Calculated properties

Formula & Symmetry & System & Method & Result \\
\hline
Al5C3N & P63mc & -1% uniaxial strain along [11-20] & DFT-LDA & strain energy per atom 1.088 meV per atom; stress along the uniaxial loading direction (positive for tension) -3.074 GPa \\
Ca$_{2}$IrO$_{3}$ & No. 71 & - & DFT (PBEsol) & incompressibility 130 GPa \\